Simulation summary

AsCd2I [I-42d] (at 1 GPa) was studied in HSE06, where its calculated energy gap equals 1.51 eV.
NiCuAl [Cmcm] (+2.4% biaxial strain in the (010) plane, other dimensions held) was studied in vdW-DF3-opt1, where its calculated energy gap equals 0.00 eV.
In the lab, unstrained As2CdSi (chalcopyrite, I-42d) shows a band gap of 1.55 eV (at Γ). Within HISS, chalcopyrite As2CdSi [I-42d] (+2% biaxial strain in the (100) plane, other dimensions held) is found to have a calculated energy gap of 1.67 eV.
ZnSiPAs [I212121] was studied in HSE06, where its calculated energy gap equals 1.85 eV.